Calculated properties

According to r2SCAN with HSE06 band edges, C on As's site in skutterudite CoAs3 (Im-3) has an acceptor ionization energy (0/−) of 0.00 eV and a transition level ε(0/−) measured down from the CBM of 0.61 eV. According to r2SCAN+rVV10 with HSE06 band edges, Te vacancy in Ga2TeS2 (I41md) (in the growth that favours it most) (remark: further charges may be stable) has a defect formation energy ΔHD,q (q = +2, EF = EV) of 1.59 eV, a defect formation energy ΔHD,q (q = +1, EF = EV) of 2.00 eV, a defect formation energy ΔHD,q (q = 0, EF = EV) of 2.11 eV, a defect formation energy ΔHD,q (q = -1, EF = EV) of 3.82 eV and a defect formation energy ΔHD,q (q = -2, EF = EV) of 5.93 eV. According to r2SCAN+rVV10 with HSE06 band edges, a Mg-for-In substitution in ZnInAsTe (No. 160) (in the growth that favours it most) has a defect formation energy E^f for a mid-gap Fermi level of 0.52 eV. According to HSE06, Ag_i diffusion in AlN (q=+1) (remark: this method missed its lab check) has a migration energy barrier Em within the (0 0 1) plane of 0.90 eV. According to r²SCAN, a (110)-oriented cubic perovskite CsSrF3 surface (outermost layer a half-occupied layer of F, subsurface CsSrF, from the bulk band edges) has an ionization potential (IP) of 7.88 eV. At the r2SCAN with HSE06 band edges level, interstitial Na in 3C-SiC (F-43m) (in the growth that favours it most) shows a defect formation energy ΔHD,q (q = +1, EF = EV) of 5.20 eV and a defect formation energy ΔHD,q (q = 0, EF = EV) of 7.39 eV. At the r2SCAN+rVV10 level, Pu2TeCl2 (No. 166) shows a first-neighbor distance r(Pu–Cl) of 2.85 Å and a first-neighbor distance r(Pu–Te) of 3.14 Å. At the r²SCAN level, a (110)-oriented ZrPd5 surface (No. 65) (outermost layer a half-occupied layer of Pd, subsurface Pd, Pd and Zr) shows a mean in-plane tensile surface stress of 1.7 N/m. According to r²SCAN, a (0001)-oriented WCo3 surface (No. 187) (outermost layer Co, subsurface Co and W) has a workfunction of 4.58 eV. According to r²SCAN, the (20-1) surface of Cu2UO2(PO4)2 (C2/m) (ending in O over P, 2 O and O) has a surface energy σ of 0.81 J/m^2. At the r²SCAN level, a (010)-oriented Cu2WO4 surface (No. 2) (outermost layer a half-occupied layer of O, subsurface a half-occupied layer of O and CuW, from the bulk band edges) shows an ionization potential (IP) of 5.99 eV. At the r2SCAN with HSE06 band edges level, a missing S atom in HfOS (No. 198) (in the growth that favours it most) (remark: further charges may be stable) shows a defect formation energy E^f for a mid-gap Fermi level of 1.31 eV. According to r2SCAN with HSE06 band edges, S on F's site in CaF2 (Pnma) (site 4c at 0.48 0.25 0.84) (remark: further charges may be stable) has an acceptor ionization energy (0/−) of 4.65 eV and a transition level ε(0/−) measured down from the CBM of 5.37 eV. According to r2SCAN with HSE06 band edges, an Ag-on-Ga antisite defect in ordered AgGa0.5Al0.5O2 (No. 164) (in equilibrium with the phases into which the crystal would decompose) has a defect formation energy E^f for a mid-gap Fermi level of 2.24 eV. At the r2SCAN+rVV10 level, NbNiTe2 (No. 53) shows a calculated band gap Eg of 0.00 eV. According to r2SCAN+rVV10 with HSE06 band edges, F on Te's site in HgCdTe2 (P3m1) (site 1a at 0 0 0.37) (remark: further charges may be stable) has a transition level ε(+/−) measured from the VBM of 0.58 eV and a transition level ε(+/−) measured down from the CBM of 0.04 eV. According to r²SCAN, a (001)-oriented V7Al45 surface (No. 12) (outermost layer VAl6, subsurface Al and, on the other side, outermost layer Al, subsurface 2 Al and 3 Al) has a mean specific surface energy of 1.47 J/m^2 and a mean tensile surface stress τ (in-plane average) of 1.6 N/m. According to HSE06, the (001) surface of Cs3AlAs2 (P21/c) (ending in Cs over Cs and As, from the bulk band edges) has an electron affinity (EA) of 0.73 eV. According to r2SCAN with HSE06 band edges, Li on Zn's site in CdZnS2 (Pmc21) (in the growth that favours it most) has a defect formation energy ΔHD,q (q = +1, EF = EV) of 1.25 eV, a defect formation energy ΔHD,q (q = 0, EF = EV) of 1.29 eV and a defect formation energy ΔHD,q (q = -1, EF = EV) of 1.42 eV. According to r2SCAN+rVV10, a (001)-oriented RbSn2Br5 surface (No. 140) (outermost layer a half-occupied layer of Rb, subsurface 2 Br, from the bulk band edges) has an ionization potential (IP) of 5.05 eV. According to HSE06, a (10-11)-oriented BaCaMgF6 surface (No. 163) (outermost layer F, subsurface BaF (out of BaF2) and Mg, from the bulk band edges) has an electron affinity (EA) of 0.49 eV. According to r²SCAN, a (100)-oriented V3Co20B6 surface (No. 225) (outermost layer a half-occupied layer of V, subsurface B) has an on-site magnetic moment μ of the outermost V atoms of 1.46 Bohr magnetons and an on-site magnetic moment μ of the outermost Co atoms of 1.72 Bohr magnetons. At the r2SCAN with HSE06 band edges level, a S-for-O substitution in beta-Cs2I4O11 (site 4e at 0.4 0.03 0.61, in equilibrium with the phases into which the crystal would decompose) (remark: further charges may be stable) shows a defect formation energy E^f for a mid-gap Fermi level of 8.04 eV. According to r²SCAN, a (010)-oriented β-CuB4O7 surface (outermost layer O, subsurface 2 B (out of B2O4), Cu, 4 O (out of B2O4) and 2 O) has an onset of empty surface states below the bulk CB edge of 1.25 eV and a mean in-plane tensile surface stress of 0.8 N/m.